Simulation summary

compound; symmetry; case; functional; remark; result
copper; #225; osmium substitutional; PBEsol on r2SCAN geometries; not checked against measurements; solution energy (against bulk Os) 1.59 eV
decomposition of Si3H8* to SiH3SiHSiH3* + H* over silicon-terminated tetragonal MoSi2(112) with preadsorbed bromine (6.5 atoms/nm²); -; 1.24 nm² cell; RPBE//rev-vdW-DF2; "the surface itself rearranges; the layer rearranges into a higher form than its reference, and a lower one may exist; the layer has a lower arrangement that the search missed"; reverse activation barrier from the separately adsorbed products 1.29 eV
gaseous ZnMe2(NCMe); -; name: (acetonitrile)dimethylzinc; G0W0@ωB97X-D3(BJ)//ωB97X-D3(BJ); not checked against measurements; "binding energy of occupied level 8 (counted from the highest, with levels of like energy grouped) 15.5 eV; binding energy of occupied level 9 (counted from the highest, with levels of like energy grouped) 15.6 eV; binding energy of occupied level 10 (counted from the highest, with levels of like energy grouped) 15.7 eV; binding energy of occupied level 11 (counted from the highest, with levels of like energy grouped) 16.7 eV; binding energy of occupied level 12 (counted from the highest, with levels of like energy grouped) 18.1 eV; binding energy of occupied level 13 (counted from the highest, with levels of like energy grouped) 20.7 eV"
atomic S on the Si-terminated NbSi2(10-12) surface; -; 1.0 S atoms/nm², most stable site; rev-vdW-DF2; -; "vibrational frequency of S in the fixed host (lowest of three modes) 196 cm⁻¹; vibrational frequency of S in the fixed host (middle of three modes) 241 cm⁻¹; vibrational frequency of S in the fixed host (highest of three modes) 308 cm⁻¹"
isolated Zr adatom on H-covered Ru(0001) (1 ML H, fcc sites); -; -; r2SCAN+rVV10; "this method missed its lab check on barriers; it may sink or react before it hops"; hopping diffusion barrier in the easiest direction 0.609 eV
monoclinic zirconium dioxide; -; defect pair of zirconium-site titanium and zirconium-site lanthanum, charge -1, atom: Ti with 6 O at 1.81 to 2.16 Å, part of the defect; HSE06 ΔSCF on r2SCAN geometries; such values missed their lab check, which had only other elements; core-level Ti 2p binding-energy shift (relative to Ti on Zr's site at charge 0) -0.30 eV
amorphous InGaZnO4 generated with a cooling rate of 270 K/ps; -; "Zn atom (bonded to 4 O; to 5 O without the defect; 3.92 Å from the defect) at an O vacancy (charge +2; the missing O was bonded to 1 In, 1 Ga and 1 Zn; nearest metals Zn at 1.9 Å, In at 2.2 Å, Zn at 2.5 Å, Ga at 3.1 Å and Zn at 3.4 Å)"; HSE06 on r2SCAN geometries; "such values missed their lab check; a learned potential made the glass; includes a lasting rearrangement of the glass"; quadrupole coupling C_Q of ⁶⁷Zn 27.3 MHz
a-Ga-Zn-O (cation ratio Ga:Zn = 1:5); -; "O atom (bonded to 1 Ga and 2 Zn; 2.85 Å from the defect) at interstitial H (charge -1; as H on metal; nearest metals Zn at 1.6 Å, Zn at 1.7 Å, Zn at 2.8 Å, Zn at 3.1 Å and Zn at 3.2 Å)"; HSE06 on r2SCAN geometries; "such values missed their lab check; a learned potential made the glass; usually not the lowest form at this charge; includes a lasting rearrangement of the glass"; quadrupole coupling C_Q of ¹⁷O 3.73 MHz
O_i near the a-HfO2/a-InGa3Zn2O8 interface; -; 4.1 Å into the amorphous HfO2 from interface 2, bonded to 2 Hf + 1 O at charge 0, bonded to 5 Hf at charge -2, Fermi level at the VBM of amorphous InGa3Zn2O8, against O2 molecules; HSE06; "one site in one model; its depth differs with its charge; not checked against measurements"; formation energy (charge -1) 3.43 eV
β-silicon nitride; -; defect pair of a missing nitrogen atom and nitrogen-site oxygen, on the N site with 3 Si neighbours at a mean 1.73 Å and the N site with 3 Si neighbours at a mean 1.74 Å, net spin 0 μB at charge 0 and 1 μB at charge -1, in a metastable form at charge 0; DD-r2SCAN; such barriers missed their lab check, and real ones can be far lower; "Marcus capture barrier (electron capture at charge 0) 0.92 eV; Marcus capture barrier (hole capture at charge -1) 1.42 eV"
AlH(CH3) adsorbed on the Cp-precovered, Al/Sc-terminated Al3Sc(111) surface (3.0 Cp/nm²); -; 2.03 nm² cell; optB88-vdW//rev-vdW-DF2; "the same calculation in rev-vdW-DF2 missed its lab check on clean surfaces; the surface itself rearranges; may include a further rebuilding of the surface"; formation energy (against Al(s) and CH4(g)) -0.37 eV
the reaction MoOCl4* → MoOCl3* + Cl* on Mo(321) precovered with 16.2 B per nm²; -; 1.11 nm² cell; rev-vdW-DF2; the search may have missed a lower arrangement of the layer; "Mo-Cl distance in the transition state (breaking bond) 3.08 Å; magnitude of the transition state's imaginary frequency (rigid slab) 25 cm-1; net Bader charge on the adsorbate in the transition state -1.60 e; zero-point correction to the forward barrier 0.00 eV"
reaction Hf(cyclo[CCHCHCHCH])(CH3)2(Cp)* → Hf(CH3)2(Cp)* + cyclo[CCHCHCHCH]* on Si-terminated HfSi(210) (axes b < c < a); -; -; harmonic transition-state theory on optB88-vdW//rev-vdW-DF2; the same calculation in rev-vdW-DF2 missed its lab check on barriers; log10 of the backward rate constant in s⁻¹ (300 °C, per site at unit coverages) -0.7
AlN(0001), with three F for every four top Al atoms, after adsorbing 6.0 HF per nm²; -; 1.00 nm² cell; r2SCAN+rVV10; "a rebuilt layer, which a real surface needn't reach; from a provisional projection; the polar slab has an unscreened field"; "mean H-N ICOHP (added H bonded to 1 N) -8.99 eV; mean H-N bond order ICOBI (added H bonded to 1 N) 0.84"
wurtzite GaN; P63mc; Cd on Ga's site next to a vacancy of N, charge +1, spin 1/2, about Cs symmetry, nucleus: Ga with 3 N at 1.89 to 1.90 Å, 3.18 Å from the atom with the most spin, mean of 2 alike; DD-PBE0 on HSE06 geometries; this charge is never the stable one; "quadrupole coupling eQVzz/h of ⁶⁹Ga 80.6 MHz; net spin on the atom (in its Voronoi cell) 0.145 electrons"
a free-standing (001) film of 3 cation layers cut from θ (C2/m) Al2O3; -; indexed on a 11.8 × 2.9 × 5.6 Å cell, bare; r2SCAN on r2SCAN+rVV10 geometries; "not checked against measurements; it may have no barrier to the lower form; only metastable"; "surface energy (mean of both faces) 2.07 J/m2; energy relative to the bulk α (corundum, R-3c) phase 790.0 meV per cation; magnitude of the difference between its faces' vacuum levels 0.65 eV"